[ωB97M-V//ωB97X-D3(BJ)] the reactant complex of the gas-phase oxidative addition Ru(dmbd)(CO)2 + NH3 → RuH(dmbd)(NH2)(CO)2, singlet; dmbd: 2,3-dimethylbutadiene (remark: not checked against measurements): ΔH_298 with respect to the isolated reactants = -102.1 kJ/mol